CuPb2As3 (space group Cc, No. 9), biaxial ε∥ = -1.5%, (010) plane
functional: DFT (PBEsol)
remark: without LO-TO splitting
maximum zone-center phonon frequency (no LO-TO splitting): 254 cm-1